V_Ga near the SiO2/GaN interface on the polar faces of GaN (3.3 Å into the GaN from interface 1, the Ga face, (0001), of GaN against SiO2) was studied in HISS (remark: one site in one model; a metastable level in HSE06; a broken-symmetry spin state; the same calculation in HSE06 missed its lab check), where its transition level above valence band of GaN (+1/0) equals 0.98 eV.